{"compound": "TaW2", "space_group": "P-3m1", "method": "PBEsol, at 300 K with vibrations", "volume at 300 K with vibrations by PBEsol [Å³ per atom]": 16.28}
{"compound": "LaHfP2", "space_group": "R-3m", "method": "PBEsol, at 300 K with vibrations", "volume at 300 K with vibrations by PBEsol [Å³ per atom]": 21.46}